Computed values

Crystal, System, Functional, Remark, Electromechanical coupling coefficient k_t² [%]
wurtzite ZnO with Mg on 33.3% of the cation sites, "(0001) film at 0% biaxial strain, one quasi-random Zn32Mg16O48 cell", LDA, not checked against measurements, 11.9
wurtzite AlN containing 50 at.% lutetium relative to total cations, "relaxed lattice parameters and positions (zero stress), one Al24Lu24N48 SQS, no configurational averaging", HSE06, the same calculation in r2SCAN+rVV10 missed its lab check, 26.5
yttrium-doped wurtzite AlN (16.7% of cation sites) with dopants filling consecutive basal planes in turn, "variable-cell relaxation to zero stress, Al40Y8N48 supercell", HSE06, the same calculation in r2SCAN+rVV10 missed its lab check, 6.1
wurtzite AlN with La on 8.33% of the cation sites, "(0001) film at +3% biaxial strain, one quasi-random Al44La4N48 cell", PBEsol, the same calculation in r2SCAN+rVV10 missed its lab check, 16.4
wurtzite AlN in which Ti replaces 2.08% of the cations and C replaces 2.08% of the anions, "relaxed lattice parameters and positions (zero stress), one Al47TiCN47 SQS, no configurational averaging", r2SCAN+rVV10, this method missed its lab check, 6.9
wurtzite AlN containing 33.3 at.% scandium relative to total cations, "relaxed lattice parameters and positions (zero stress), one Al32Sc16N48 SQS, no configurational averaging", PBEsol, the same calculation in r2SCAN+rVV10 missed its lab check, 24.0
wurtzite-type Al0.75Sc0.25N containing Zr at 6.25% of cation sites and charge-balancing cation vacancies at 2.08% of cation sites, "(0001) film, 0% biaxial strain, one Al32Sc12Zr3N48 SQS", r2SCAN, the same calculation in r2SCAN+rVV10 missed its lab check, 19.2
wurtzite Al0.75Sc0.25N in which Zn replaces 8.33% of the cations and O replaces 8.33% of the anions, "relaxed lattice parameters and positions (zero stress), one Al32Sc12Zn4N44O4 SQS, no configurational averaging", r2SCAN, the same calculation in r2SCAN+rVV10 missed its lab check, 16.2